Relaxed structures from a DFT study of these cases:
- a 2-atom Zn cluster on Mo(110)
- a single Zn adatom on Mo(110)
- a 3-atom Zn cluster on Mo(110)
- a 4-atom Zn cluster on Mo(110)
- a 5-atom Zn cluster on Mo(110)
- a 6-atom Zn cluster on Mo(110)

They can include metastable forms and reference structures, such as a clean host or a free molecule. Learned potentials proposed many of the starting structures, and made any amorphous part.

A slab (Mo96Zn3), relaxed in RPBE with the first 48 atoms held:
99
Lattice="10.9981 -7.7769 0 7.3321 10.3691 0 0 0 25.4533" pbc="T T F"
Mo 7.332 -5.185 2.02
Mo 10.081 -5.185 2.02
Mo 3.667 -2.592 2.02
Mo 6.416 -2.592 2.02
Mo 9.165 -2.592 2.02
Mo 11.915 -2.592 2.02
Mo 0 0 2.02
Mo 2.749 0 2.02
Mo 5.499 0 2.02
Mo 8.248 0 2.02
Mo 10.998 0 2.02
Mo 13.748 0 2.02
Mo 1.833 2.592 2.02
Mo 4.583 2.592 2.02
Mo 7.332 2.592 2.02
Mo 10.081 2.592 2.02
Mo 12.832 2.592 2.02
Mo 15.581 2.592 2.02
Mo 3.667 5.185 2.02
Mo 6.416 5.185 2.02
Mo 9.165 5.185 2.02
Mo 11.915 5.185 2.02
Mo 5.499 7.777 2.02
Mo 8.248 7.777 2.02
Mo 9.165 -6.481 4.265
Mo 5.499 -3.889 4.265
Mo 8.248 -3.889 4.265
Mo 10.998 -3.889 4.265
Mo 1.833 -1.296 4.265
Mo 4.583 -1.296 4.265
Mo 7.332 -1.296 4.265
Mo 10.081 -1.296 4.265
Mo 12.832 -1.296 4.265
Mo 0.916 1.296 4.265
Mo 3.667 1.296 4.265
Mo 6.416 1.296 4.265
Mo 9.165 1.296 4.265
Mo 11.915 1.296 4.265
Mo 14.664 1.296 4.265
Mo 2.749 3.889 4.265
Mo 5.499 3.889 4.265
Mo 8.248 3.889 4.265
Mo 10.998 3.889 4.265
Mo 13.748 3.889 4.265
Mo 4.583 6.48 4.265
Mo 7.332 6.48 4.265
Mo 10.081 6.48 4.265
Mo 6.416 9.073 4.265
Mo 10.08 -5.183 6.519
Mo 6.414 -2.592 6.519
Mo 9.161 -2.591 6.519
Mo 11.907 -2.6 6.501
Mo 0.005 0.007 6.504
Mo 2.753 0 6.521
Mo 5.501 0 6.519
Mo 8.249 0.003 6.515
Mo 10.991 0.003 6.514
Mo 13.739 0.001 6.511
Mo 1.834 2.591 6.519
Mo 4.586 2.592 6.521
Mo 7.334 2.597 6.521
Mo 10.091 2.588 6.529
Mo 12.834 2.592 6.525
Mo 15.583 2.597 6.508
Mo 3.663 5.178 6.507
Mo 6.412 5.185 6.525
Mo 9.157 5.187 6.528
Mo 11.913 5.18 6.52
Mo 14.66 5.184 6.521
Mo 5.507 7.776 6.512
Mo 8.257 7.774 6.514
Mo 10.998 7.774 6.515
Mo 9.166 -6.469 8.662
Mo 8.243 -3.889 8.668
Mo 10.996 -3.889 8.655
Mo 1.847 -1.306 8.666
Mo 4.584 -1.298 8.662
Mo 7.331 -1.294 8.661
Mo 10.066 -1.287 8.668
Mo 12.795 -1.324 8.656
Mo 15.539 -1.328 8.682
Mo 0.916 1.297 8.657
Mo 3.67 1.296 8.666
Mo 6.418 1.297 8.665
Mo 9.172 1.297 8.668
Mo 11.931 1.28 8.735
Mo 14.699 1.332 8.685
Mo 2.753 3.88 8.663
Mo 5.509 3.888 8.675
Mo 8.245 3.894 8.672
Mo 11.002 3.882 8.67
Mo 13.739 3.89 8.674
Mo 7.325 6.491 8.73
Mo 10.075 6.479 8.669
Mo 12.829 6.48 8.665
Mo 6.444 9.104 8.659
Zn 13.663 0.009 10.789
Zn 5.64 7.699 10.79
Zn 15.149 0.013 13.004

A slab (Mo96Zn3), relaxed in PBEsol with the first 48 atoms held:
99
Lattice="10.8412 -7.6659 0 7.2275 10.2212 0 0 0 25.0901" pbc="T T F"
Mo 7.227 -5.111 1.991
Mo 9.938 -5.111 1.991
Mo 3.614 -2.555 1.991
Mo 6.324 -2.555 1.991
Mo 9.034 -2.555 1.991
Mo 11.745 -2.555 1.991
Mo 0 0 1.991
Mo 2.71 0 1.991
Mo 5.42 0 1.991
Mo 8.13 0 1.991
Mo 10.841 0 1.991
Mo 13.552 0 1.991
Mo 1.807 2.555 1.991
Mo 4.517 2.555 1.991
Mo 7.227 2.555 1.991
Mo 9.937 2.555 1.991
Mo 12.649 2.555 1.991
Mo 15.359 2.555 1.991
Mo 3.614 5.111 1.991
Mo 6.324 5.111 1.991
Mo 9.035 5.111 1.991
Mo 11.745 5.111 1.991
Mo 5.42 7.666 1.991
Mo 8.13 7.666 1.991
Mo 9.034 -6.388 4.205
Mo 5.42 -3.833 4.205
Mo 8.13 -3.833 4.205
Mo 10.841 -3.833 4.205
Mo 1.807 -1.277 4.205
Mo 4.517 -1.277 4.205
Mo 7.227 -1.278 4.205
Mo 9.938 -1.278 4.205
Mo 12.649 -1.277 4.205
Mo 0.903 1.277 4.205
Mo 3.614 1.277 4.205
Mo 6.324 1.277 4.205
Mo 9.034 1.277 4.205
Mo 11.745 1.277 4.205
Mo 14.455 1.277 4.205
Mo 2.71 3.833 4.205
Mo 5.42 3.833 4.205
Mo 8.13 3.833 4.205
Mo 10.841 3.833 4.205
Mo 13.552 3.833 4.205
Mo 4.517 6.388 4.205
Mo 7.227 6.388 4.205
Mo 9.938 6.388 4.205
Mo 6.324 8.944 4.205
Mo 9.936 -5.109 6.422
Mo 6.322 -2.555 6.421
Mo 9.031 -2.554 6.422
Mo 11.738 -2.564 6.405
Mo 0.008 0.009 6.401
Mo 2.713 -0.002 6.42
Mo 5.422 0 6.421
Mo 8.132 0.003 6.417
Mo 10.835 0.005 6.42
Mo 13.543 0.001 6.418
Mo 1.807 2.553 6.42
Mo 4.521 2.556 6.423
Mo 7.23 2.56 6.423
Mo 9.947 2.552 6.43
Mo 12.652 2.554 6.431
Mo 15.362 2.565 6.407
Mo 3.611 5.104 6.411
Mo 6.324 5.111 6.426
Mo 9.025 5.114 6.432
Mo 11.742 5.106 6.423
Mo 14.45 5.111 6.423
Mo 5.426 7.664 6.418
Mo 8.136 7.661 6.419
Mo 10.84 7.662 6.418
Mo 9.028 -6.374 8.539
Mo 5.42 -3.833 8.54
Mo 8.126 -3.833 8.545
Mo 10.841 -3.832 8.533
Mo 1.824 -1.287 8.548
Mo 4.516 -1.28 8.537
Mo 7.227 -1.276 8.537
Mo 9.923 -1.267 8.547
Mo 12.612 -1.318 8.535
Mo 0.905 1.278 8.529
Mo 3.62 1.277 8.544
Mo 6.325 1.278 8.541
Mo 9.044 1.278 8.544
Mo 2.711 3.818 8.541
Mo 8.123 3.84 8.544
Mo 10.848 3.826 8.546
Mo 4.482 6.329 8.544
Mo 9.926 6.389 8.543
Mo 6.371 8.974 8.533
Mo 11.751 1.267 8.612
Mo 14.501 1.327 8.565
Mo 5.428 3.826 8.555
Mo 13.541 3.84 8.554
Mo 7.201 6.409 8.615
Zn 13.425 0.08 10.574
Zn 16.223 0.078 10.567
Zn 14.822 -0.706 12.495

A slab (Mo96Zn4), relaxed in r2SCAN+rVV10 with the first 48 atoms held:
100
Lattice="10.8887 -7.6995 0 7.2591 10.266 0 0 0 25.2" pbc="T T F"
Mo 7.259 -5.133 2
Mo 9.981 -5.133 2
Mo 3.63 -2.566 2
Mo 6.352 -2.566 2
Mo 9.074 -2.566 2
Mo 11.796 -2.566 2
Mo 0 0 2
Mo 2.722 0 2
Mo 5.444 0 2
Mo 8.166 0 2
Mo 10.889 0 2
Mo 13.611 0 2
Mo 1.815 2.566 2
Mo 4.537 2.566 2
Mo 7.259 2.566 2
Mo 9.981 2.566 2
Mo 12.704 2.566 2
Mo 15.426 2.566 2
Mo 3.63 5.133 2
Mo 6.352 5.133 2
Mo 9.074 5.133 2
Mo 11.796 5.133 2
Mo 5.444 7.7 2
Mo 8.166 7.7 2
Mo 9.074 -6.416 4.223
Mo 5.444 -3.85 4.223
Mo 8.166 -3.85 4.223
Mo 10.889 -3.85 4.223
Mo 1.815 -1.283 4.223
Mo 4.537 -1.283 4.223
Mo 7.259 -1.283 4.223
Mo 9.981 -1.283 4.223
Mo 12.704 -1.283 4.223
Mo 0.907 1.283 4.223
Mo 3.63 1.283 4.223
Mo 6.352 1.283 4.223
Mo 9.074 1.283 4.223
Mo 11.796 1.283 4.223
Mo 14.518 1.283 4.223
Mo 2.722 3.85 4.223
Mo 5.444 3.85 4.223
Mo 8.166 3.85 4.223
Mo 10.889 3.85 4.223
Mo 13.611 3.85 4.223
Mo 4.537 6.416 4.223
Mo 7.259 6.416 4.223
Mo 9.981 6.416 4.223
Mo 6.352 8.983 4.223
Mo 9.974 -5.138 6.438
Mo 11.79 -2.58 6.444
Mo 0.007 0.005 6.438
Mo 10.882 0.005 6.445
Mo 13.602 0.007 6.436
Mo 16.339 0.014 6.444
Mo 1.811 2.558 6.446
Mo 15.429 2.575 6.446
Mo 3.638 5.126 6.436
Mo 6.359 5.128 6.445
Mo 6.353 -2.563 6.45
Mo 9.069 -2.561 6.458
Mo 2.729 -0.003 6.451
Mo 5.449 0.004 6.453
Mo 8.173 0.001 6.458
Mo 4.537 2.569 6.467
Mo 7.254 2.573 6.464
Mo 9.986 2.56 6.464
Mo 12.704 2.564 6.467
Mo 9.067 5.132 6.458
Mo 11.791 5.129 6.453
Mo 14.512 5.136 6.451
Mo 8.171 7.694 6.458
Mo 10.888 7.696 6.45
Mo 9.068 -6.406 8.573
Mo 10.843 -3.881 8.596
Mo 5.446 -3.845 8.588
Mo 8.147 -3.839 8.602
Mo 1.835 -1.294 8.602
Mo 4.536 -1.287 8.588
Mo 7.261 -1.285 8.589
Mo 9.963 -1.296 8.634
Mo 12.686 -1.277 8.55
Mo 0.913 1.272 8.573
Mo 3.651 1.259 8.606
Mo 6.344 1.288 8.591
Mo 9.101 1.267 8.589
Mo 14.555 1.365 8.635
Mo 2.686 3.768 8.635
Mo 10.896 3.846 8.591
Mo 8.14 3.866 8.589
Mo 13.589 3.873 8.606
Mo 4.554 6.41 8.55
Mo 7.277 6.429 8.634
Mo 9.979 6.418 8.589
Mo 6.398 9.014 8.596
Mo 11.817 1.298 8.654
Mo 5.423 3.835 8.654
Zn 11.911 -2.587 10.604
Zn 13.571 -0.031 10.616
Zn 16.218 0.02 10.604
Zn 3.668 5.166 10.616

A slab (Mo96Zn4), relaxed in r2SCAN+rVV10 with the first 48 atoms held:
100
Lattice="10.8887 -7.6995 0 7.2591 10.266 0 0 0 25.2" pbc="T T F"
Mo 7.259 -5.133 2
Mo 9.981 -5.133 2
Mo 3.63 -2.566 2
Mo 6.352 -2.566 2
Mo 9.074 -2.566 2
Mo 11.796 -2.566 2
Mo 0 0 2
Mo 2.722 0 2
Mo 5.444 0 2
Mo 8.166 0 2
Mo 10.889 0 2
Mo 13.611 0 2
Mo 1.815 2.566 2
Mo 4.537 2.566 2
Mo 7.259 2.566 2
Mo 9.981 2.566 2
Mo 12.704 2.566 2
Mo 15.426 2.566 2
Mo 3.63 5.133 2
Mo 6.352 5.133 2
Mo 9.074 5.133 2
Mo 11.796 5.133 2
Mo 5.444 7.7 2
Mo 8.166 7.7 2
Mo 9.074 -6.416 4.223
Mo 5.444 -3.85 4.223
Mo 8.166 -3.85 4.223
Mo 10.889 -3.85 4.223
Mo 1.815 -1.283 4.223
Mo 4.537 -1.283 4.223
Mo 7.259 -1.283 4.223
Mo 9.981 -1.283 4.223
Mo 12.704 -1.283 4.223
Mo 0.907 1.283 4.223
Mo 3.63 1.283 4.223
Mo 6.352 1.283 4.223
Mo 9.074 1.283 4.223
Mo 11.796 1.283 4.223
Mo 14.518 1.283 4.223
Mo 2.722 3.85 4.223
Mo 5.444 3.85 4.223
Mo 8.166 3.85 4.223
Mo 10.889 3.85 4.223
Mo 13.611 3.85 4.223
Mo 4.537 6.416 4.223
Mo 7.259 6.416 4.223
Mo 9.981 6.416 4.223
Mo 6.352 8.983 4.223
Mo 7.273 -5.125 6.432
Mo 9.988 -5.135 6.449
Mo 3.628 -2.558 6.436
Mo 2.716 0.004 6.448
Mo 5.434 -0.005 6.434
Mo 8.155 -0.017 6.441
Mo 7.258 2.564 6.445
Mo 9.989 2.558 6.439
Mo 18.142 2.561 6.45
Mo 11.804 5.146 6.449
Mo 6.352 -2.568 6.454
Mo 9.084 -2.568 6.452
Mo 11.803 -2.566 6.453
Mo 10.882 -0.001 6.454
Mo 13.607 0.003 6.465
Mo 16.327 -0.001 6.47
Mo 1.818 2.569 6.451
Mo 4.534 2.574 6.456
Mo 12.702 2.569 6.456
Mo 15.43 2.559 6.45
Mo 3.638 5.135 6.461
Mo 6.347 5.136 6.453
Mo 9.083 5.13 6.452
Mo 8.157 7.7 6.46
Mo 9.088 -6.424 8.597
Mo 8.18 -3.864 8.575
Mo 10.893 -3.855 8.592
Mo 5.451 -3.835 8.595
Mo 1.805 -1.274 8.603
Mo 4.525 -1.281 8.565
Mo 7.265 -1.292 8.581
Mo 9.997 -1.326 8.592
Mo 12.704 -1.29 8.598
Mo 9.016 1.196 8.603
Mo 11.73 1.221 8.637
Mo 0.903 1.278 8.582
Mo 3.618 1.295 8.598
Mo 6.291 1.251 8.589
Mo 17.228 1.281 8.591
Mo 2.723 3.844 8.589
Mo 5.449 3.828 8.642
Mo 8.168 3.847 8.577
Mo 13.675 3.889 8.573
Mo 10.962 3.97 8.646
Mo 4.547 6.412 8.593
Mo 7.28 6.428 8.644
Mo 9.99 6.488 8.599
Mo 14.477 1.314 8.658
Zn 7.401 2.481 10.613
Zn 10.027 2.516 10.601
Zn 12.64 2.64 10.588
Zn 9.146 5.051 10.614

A slab (Mo96Zn4), relaxed in r2SCAN+rVV10 with the first 48 atoms held:
100
Lattice="10.8887 -7.6995 0 7.2591 10.266 0 0 0 25.2" pbc="T T F"
Mo 7.259 -5.133 2
Mo 9.981 -5.133 2
Mo 3.63 -2.566 2
Mo 6.352 -2.566 2
Mo 9.074 -2.566 2
Mo 11.796 -2.566 2
Mo 0 0 2
Mo 2.722 0 2
Mo 5.444 0 2
Mo 8.166 0 2
Mo 10.889 0 2
Mo 13.611 0 2
Mo 1.815 2.566 2
Mo 4.537 2.566 2
Mo 7.259 2.566 2
Mo 9.981 2.566 2
Mo 12.704 2.566 2
Mo 15.426 2.566 2
Mo 3.63 5.133 2
Mo 6.352 5.133 2
Mo 9.074 5.133 2
Mo 11.796 5.133 2
Mo 5.444 7.7 2
Mo 8.166 7.7 2
Mo 9.074 -6.416 4.223
Mo 5.444 -3.85 4.223
Mo 8.166 -3.85 4.223
Mo 10.889 -3.85 4.223
Mo 1.815 -1.283 4.223
Mo 4.537 -1.283 4.223
Mo 7.259 -1.283 4.223
Mo 9.981 -1.283 4.223
Mo 12.704 -1.283 4.223
Mo 0.907 1.283 4.223
Mo 3.63 1.283 4.223
Mo 6.352 1.283 4.223
Mo 9.074 1.283 4.223
Mo 11.796 1.283 4.223
Mo 14.518 1.283 4.223
Mo 2.722 3.85 4.223
Mo 5.444 3.85 4.223
Mo 8.166 3.85 4.223
Mo 10.889 3.85 4.223
Mo 13.611 3.85 4.223
Mo 4.537 6.416 4.223
Mo 7.259 6.416 4.223
Mo 9.981 6.416 4.223
Mo 6.352 8.983 4.223
Mo 3.634 -2.557 6.437
Mo 5.437 -0.007 6.437
Mo 8.161 -0.015 6.439
Mo 7.256 2.559 6.44
Mo 9.993 2.558 6.45
Mo 6.344 5.138 6.449
Mo 9.079 5.138 6.44
Mo 11.808 5.143 6.438
Mo 7.263 -5.136 6.455
Mo 9.983 -5.134 6.452
Mo 6.354 -2.568 6.458
Mo 9.078 -2.569 6.455
Mo 11.8 -2.563 6.451
Mo 2.719 0.003 6.452
Mo 10.887 0.001 6.461
Mo 13.605 0.005 6.463
Mo 1.816 2.571 6.45
Mo 4.532 2.573 6.454
Mo 12.702 2.567 6.462
Mo 15.424 2.562 6.451
Mo 18.144 2.564 6.45
Mo 3.637 5.132 6.461
Mo 5.448 7.693 6.461
Mo 8.159 7.702 6.454
Mo 8.15 3.861 8.541
Mo 5.458 -3.851 8.587
Mo 8.173 -3.854 8.591
Mo 10.89 -3.85 8.585
Mo 1.799 -1.269 8.599
Mo 4.536 -1.283 8.568
Mo 7.264 -1.296 8.587
Mo 10.001 -1.297 8.593
Mo 12.7 -1.274 8.592
Mo 9.035 1.23 8.626
Mo 0.907 1.283 8.584
Mo 3.611 1.293 8.599
Mo 6.302 1.255 8.577
Mo 14.508 1.283 8.592
Mo 2.725 3.848 8.589
Mo 5.447 3.833 8.645
Mo 13.63 3.836 8.593
Mo 16.334 3.848 8.585
Mo 10.925 3.904 8.627
Mo 4.553 6.404 8.593
Mo 7.276 6.42 8.645
Mo 9.991 6.473 8.577
Mo 6.354 8.981 8.589
Mo 11.796 1.283 8.653
Zn 7.406 2.461 10.632
Zn 9.222 5.03 10.632
Zn 10.164 2.437 10.658
Zn 8.794 3.406 12.519

A slab (Mo96Zn4), relaxed in RPBE with the first 48 atoms held:
100
Lattice="10.9981 -7.7769 0 7.3321 10.3691 0 0 0 25.4533" pbc="T T F"
Mo 7.332 -5.185 2.02
Mo 10.081 -5.185 2.02
Mo 3.667 -2.592 2.02
Mo 6.416 -2.592 2.02
Mo 9.165 -2.592 2.02
Mo 11.915 -2.592 2.02
Mo 0 0 2.02
Mo 2.749 0 2.02
Mo 5.499 0 2.02
Mo 8.248 0 2.02
Mo 10.998 0 2.02
Mo 13.748 0 2.02
Mo 1.833 2.592 2.02
Mo 4.583 2.592 2.02
Mo 7.332 2.592 2.02
Mo 10.081 2.592 2.02
Mo 12.832 2.592 2.02
Mo 15.581 2.592 2.02
Mo 3.667 5.185 2.02
Mo 6.416 5.185 2.02
Mo 9.165 5.185 2.02
Mo 11.915 5.185 2.02
Mo 5.499 7.777 2.02
Mo 8.248 7.777 2.02
Mo 9.165 -6.481 4.265
Mo 5.499 -3.889 4.265
Mo 8.248 -3.889 4.265
Mo 10.998 -3.889 4.265
Mo 1.833 -1.296 4.265
Mo 4.583 -1.296 4.265
Mo 7.332 -1.296 4.265
Mo 10.081 -1.296 4.265
Mo 12.832 -1.296 4.265
Mo 0.916 1.296 4.265
Mo 3.667 1.296 4.265
Mo 6.416 1.296 4.265
Mo 9.165 1.296 4.265
Mo 11.915 1.296 4.265
Mo 14.664 1.296 4.265
Mo 2.749 3.889 4.265
Mo 5.499 3.889 4.265
Mo 8.248 3.889 4.265
Mo 10.998 3.889 4.265
Mo 13.748 3.889 4.265
Mo 4.583 6.48 4.265
Mo 7.332 6.48 4.265
Mo 10.081 6.48 4.265
Mo 6.416 9.073 4.265
Mo 7.344 -5.178 6.498
Mo 10.088 -5.186 6.515
Mo 3.665 -2.586 6.502
Mo 6.415 -2.594 6.52
Mo 9.174 -2.592 6.52
Mo 11.922 -2.589 6.52
Mo 2.744 0.003 6.513
Mo 5.489 -0.005 6.499
Mo 8.237 -0.014 6.506
Mo 10.991 0.001 6.522
Mo 13.744 0 6.528
Mo 16.493 -0.002 6.533
Mo 1.836 2.596 6.516
Mo 4.579 2.6 6.52
Mo 7.331 2.591 6.511
Mo 10.089 2.585 6.504
Mo 12.83 2.594 6.522
Mo 15.588 2.585 6.514
Mo 3.676 5.187 6.525
Mo 6.411 5.188 6.518
Mo 9.175 5.179 6.522
Mo 11.922 5.194 6.515
Mo 8.24 7.777 6.524
Mo 7.327 10.364 6.514
Mo 4.572 -1.295 8.642
Mo 9.181 -6.487 8.671
Mo 5.506 -3.878 8.674
Mo 8.259 -3.898 8.653
Mo 11.003 -3.891 8.669
Mo 1.823 -1.287 8.676
Mo 7.337 -1.302 8.66
Mo 10.092 -1.332 8.67
Mo 12.834 -1.303 8.673
Mo 9.108 1.219 8.681
Mo 11.859 1.246 8.718
Mo 0.914 1.294 8.662
Mo 3.654 1.306 8.673
Mo 6.36 1.268 8.666
Mo 14.644 1.318 8.73
Mo 17.403 1.294 8.673
Mo 2.752 3.885 8.668
Mo 5.499 3.869 8.715
Mo 8.25 3.887 8.668
Mo 13.804 3.926 8.651
Mo 11.068 3.988 8.729
Mo 4.592 6.478 8.675
Mo 7.35 6.496 8.717
Mo 10.091 6.538 8.677
Zn 7.444 2.499 10.774
Zn 10.173 2.473 10.773
Zn 12.88 2.603 10.755
Zn 9.242 5.121 10.779

A slab (Mo96Zn4), relaxed in PBEsol with the first 48 atoms held:
100
Lattice="10.8412 -7.6659 0 7.2275 10.2212 0 0 0 25.0901" pbc="T T F"
Mo 7.227 -5.111 1.991
Mo 9.938 -5.111 1.991
Mo 3.614 -2.555 1.991
Mo 6.324 -2.555 1.991
Mo 9.034 -2.555 1.991
Mo 11.745 -2.555 1.991
Mo 0 0 1.991
Mo 2.71 0 1.991
Mo 5.42 0 1.991
Mo 8.13 0 1.991
Mo 10.841 0 1.991
Mo 13.552 0 1.991
Mo 1.807 2.555 1.991
Mo 4.517 2.555 1.991
Mo 7.227 2.555 1.991
Mo 9.937 2.555 1.991
Mo 12.649 2.555 1.991
Mo 15.359 2.555 1.991
Mo 3.614 5.111 1.991
Mo 6.324 5.111 1.991
Mo 9.035 5.111 1.991
Mo 11.745 5.111 1.991
Mo 5.42 7.666 1.991
Mo 8.13 7.666 1.991
Mo 9.034 -6.388 4.205
Mo 5.42 -3.833 4.205
Mo 8.13 -3.833 4.205
Mo 10.841 -3.833 4.205
Mo 1.807 -1.277 4.205
Mo 4.517 -1.277 4.205
Mo 7.227 -1.278 4.205
Mo 9.938 -1.278 4.205
Mo 12.649 -1.277 4.205
Mo 0.903 1.277 4.205
Mo 3.614 1.277 4.205
Mo 6.324 1.277 4.205
Mo 9.034 1.277 4.205
Mo 11.745 1.277 4.205
Mo 14.455 1.277 4.205
Mo 2.71 3.833 4.205
Mo 5.42 3.833 4.205
Mo 8.13 3.833 4.205
Mo 10.841 3.833 4.205
Mo 13.552 3.833 4.205
Mo 4.517 6.388 4.205
Mo 7.227 6.388 4.205
Mo 9.938 6.388 4.205
Mo 6.324 8.944 4.205
Mo 7.241 -5.104 6.399
Mo 9.943 -5.114 6.417
Mo 6.323 -2.557 6.424
Mo 9.043 -2.556 6.421
Mo 11.752 -2.553 6.422
Mo 3.612 -2.548 6.404
Mo 2.704 0.003 6.416
Mo 5.41 -0.005 6.402
Mo 8.119 -0.016 6.407
Mo 10.834 0 6.423
Mo 13.549 0.002 6.433
Mo 16.257 -0.002 6.437
Mo 9.946 2.548 6.409
Mo 15.364 2.546 6.418
Mo 18.063 2.549 6.418
Mo 1.81 2.558 6.419
Mo 4.514 2.563 6.423
Mo 7.226 2.553 6.413
Mo 12.647 2.557 6.428
Mo 3.623 5.112 6.428
Mo 6.319 5.115 6.422
Mo 9.046 5.107 6.423
Mo 11.754 5.123 6.417
Mo 8.121 7.665 6.428
Mo 11.742 -6.389 8.537
Mo 5.427 -3.819 8.55
Mo 8.143 -3.844 8.528
Mo 10.846 -3.837 8.544
Mo 4.507 -1.274 8.52
Mo 7.234 -1.284 8.538
Mo 9.949 -1.315 8.548
Mo 6.266 1.248 8.543
Mo 17.154 1.276 8.549
Mo 2.713 3.829 8.544
Mo 8.131 3.833 8.529
Mo 13.616 3.872 8.529
Mo 9.05 -6.396 8.551
Mo 1.795 -1.27 8.554
Mo 12.65 -1.286 8.552
Mo 8.978 1.194 8.556
Mo 11.687 1.221 8.592
Mo 3.6 1.286 8.552
Mo 14.423 1.302 8.609
Mo 5.422 3.813 8.596
Mo 10.914 3.941 8.601
Mo 4.526 6.382 8.551
Mo 7.247 6.402 8.598
Mo 9.947 6.453 8.554
Zn 12.605 2.627 10.549
Zn 7.367 2.471 10.57
Zn 9.996 2.481 10.569
Zn 9.113 5.022 10.576

A slab (Mo96Zn4), relaxed in RPBE with the first 48 atoms held:
100
Lattice="10.9981 -7.7769 0 7.3321 10.3691 0 0 0 25.4533" pbc="T T F"
Mo 7.332 -5.185 2.02
Mo 10.081 -5.185 2.02
Mo 3.667 -2.592 2.02
Mo 6.416 -2.592 2.02
Mo 9.165 -2.592 2.02
Mo 11.915 -2.592 2.02
Mo 0 0 2.02
Mo 2.749 0 2.02
Mo 5.499 0 2.02
Mo 8.248 0 2.02
Mo 10.998 0 2.02
Mo 13.748 0 2.02
Mo 1.833 2.592 2.02
Mo 4.583 2.592 2.02
Mo 7.332 2.592 2.02
Mo 10.081 2.592 2.02
Mo 12.832 2.592 2.02
Mo 15.581 2.592 2.02
Mo 3.667 5.185 2.02
Mo 6.416 5.185 2.02
Mo 9.165 5.185 2.02
Mo 11.915 5.185 2.02
Mo 5.499 7.777 2.02
Mo 8.248 7.777 2.02
Mo 9.165 -6.481 4.265
Mo 5.499 -3.889 4.265
Mo 8.248 -3.889 4.265
Mo 10.998 -3.889 4.265
Mo 1.833 -1.296 4.265
Mo 4.583 -1.296 4.265
Mo 7.332 -1.296 4.265
Mo 10.081 -1.296 4.265
Mo 12.832 -1.296 4.265
Mo 0.916 1.296 4.265
Mo 3.667 1.296 4.265
Mo 6.416 1.296 4.265
Mo 9.165 1.296 4.265
Mo 11.915 1.296 4.265
Mo 14.664 1.296 4.265
Mo 2.749 3.889 4.265
Mo 5.499 3.889 4.265
Mo 8.248 3.889 4.265
Mo 10.998 3.889 4.265
Mo 13.748 3.889 4.265
Mo 4.583 6.48 4.265
Mo 7.332 6.48 4.265
Mo 10.081 6.48 4.265
Mo 6.416 9.073 4.265
Mo 10.082 -5.185 6.517
Mo 3.67 -2.584 6.504
Mo 6.418 -2.594 6.524
Mo 9.169 -2.593 6.522
Mo 11.918 -2.589 6.516
Mo 2.747 0.002 6.518
Mo 5.493 -0.007 6.504
Mo 8.245 -0.011 6.507
Mo 10.995 0 6.525
Mo 13.742 0.004 6.524
Mo 1.834 2.596 6.515
Mo 4.579 2.598 6.521
Mo 7.331 2.586 6.508
Mo 10.092 2.585 6.516
Mo 12.83 2.595 6.525
Mo 15.579 2.588 6.516
Mo 3.673 5.184 6.524
Mo 6.409 5.189 6.515
Mo 9.17 5.187 6.508
Mo 11.924 5.192 6.507
Mo 14.666 5.181 6.522
Mo 5.502 7.77 6.524
Mo 8.243 7.778 6.521
Mo 7.329 10.367 6.515
Mo 4.582 -1.296 8.648
Mo 8.232 3.9 8.636
Mo 9.166 -6.482 8.662
Mo 5.511 -3.889 8.666
Mo 8.254 -3.893 8.67
Mo 11 -3.889 8.662
Mo 1.82 -1.284 8.674
Mo 7.337 -1.307 8.666
Mo 10.099 -1.307 8.671
Mo 12.832 -1.29 8.671
Mo 0.917 1.296 8.662
Mo 3.651 1.304 8.674
Mo 6.375 1.274 8.662
Mo 9.128 1.252 8.707
Mo 11.926 1.288 8.719
Mo 14.659 1.294 8.671
Mo 2.75 3.889 8.667
Mo 5.496 3.875 8.714
Mo 11.027 3.938 8.707
Mo 13.764 3.876 8.671
Mo 4.594 6.473 8.67
Mo 7.344 6.488 8.714
Mo 10.089 6.526 8.662
Mo 6.416 9.073 8.667
Zn 10.392 2.372 10.83
Zn 7.468 2.489 10.799
Zn 9.309 5.091 10.8
Zn 8.941 3.397 12.815
